Simulation summary

1. GaTeSiAs [P3m1], isolated sheet, 4 layers thick: r2SCAN+D4 (remark: doubtful) ionization energy 5.52 eV
2. Au3In5Sn [Imm2], (100) surface, 9.2 Å film: GGA-PBEsol workfunction 4.34 eV
3. TaCo₂B₄(010) surface [Immm], 7.8-Å-thick slab: BEEF-vdW (remark: doubtful: it includes the strain energy of another functional's geometry) specific surface energy 3.60 J m-2
4. Pd₈AuSn₂(001) surface [Immm], 17.9-Å-thick slab: HSE electronic density of states near the Fermi level (within about 0.2 eV) 0.299 states/eV per atom